First-principles data

Task: estimate the r²SCAN result for Li3Bi3Si2O10 [Pc, no. 7].
Answer: G 35 GPa and modulus of elasticity 83 GPa

Q: What does r2SCAN+rVV10 give for Sc3Sb2 [P4/nmm, no. 129]?
A: The V/N is 23.9 Å^3/atom.

Task: estimate the r²SCAN result for the (11-1) surface of La8Sc7CrO24 [P-1].
Answer: specific surface energy 1.35 J m⁻²

Q: What does r2SCAN+rVV10 give for CuP10 [P-1, no. 2]?
A: The ΔEf is -0.07 eV per atom.